r2SCAN, with a core hole predicts that CrAl7 (space group Fm-3m) has a mean Al 2p3/2 binding energy with a core hole of 72.48 eV and a range of the Al 2p3/2 binding energies over the sites of 0.08 eV. r²SCAN gives the (100) surface of Ra2Si (space group Pnma) a surface energy of 0.49 J/m2.